BEEF-vdW run on PtTaCl₆ (C2/m) (remark: doubtful: it includes the strain energy of another functional's geometry) finished: formation enthalpy = -0.96 eV per atom
TM run on Bi₆S₂Se₂Te₅ (C2/m) (remark: doubtful: it includes the strain energy of another functional's geometry) finished: formation enthalpy = -0.32 eV per atom
DFT-PBEsol run on AgAlSTe (I2₁2₁2₁) finished: formation enthalpy = -0.49 eV per atom
SOGGA run on TaCo₂ (I4₁/amd) (remark: doubtful: it includes the strain energy of another functional's geometry) finished: formation enthalpy = -0.26 eV per atom
DFT-HSE06 run on Ti₂InN (R-3m) finished: formation enthalpy = -1.12 eV per atom
LAK run on CrSn₂O₆ (P4₂/mnm) (remark: doubtful: it includes the strain energy of another functional's geometry) finished: formation enthalpy = -2.03 eV per atom
vdW-DF run on AlTeF (P-1) (remark: doubtful: it includes the strain energy of another functional's geometry) finished: formation enthalpy = -1.83 eV per atom
DFT-HSE06 run on Ti₃Ru₄Ni₂Al₃ (P3m1) (remark: doubtful: it includes the strain energy of another functional's geometry) finished: formation enthalpy = -0.92 eV per atom
DFT-HSE06 run on TaNiGa (P-62m) (remark: doubtful: it includes the strain energy of another functional's geometry) finished: formation enthalpy = -0.36 eV per atom
DFT-PBEsol run on Ca₂AgSbS₄ (Imma), 46% unlike-species pairs, Imma ordering finished: formation enthalpy = -1.12 eV per atom
SevenNet-0 (machine-learned potential) run on Cd₃Pb₃S₂Se₄ (P3m1) finished: formation enthalpy = -0.53 eV per atom
DFT (LDA) run on Ti₂Ta₃V₃ (Immm) (remark: doubtful: it includes the strain energy of another functional's geometry) finished: formation enthalpy = 0.07 eV per atom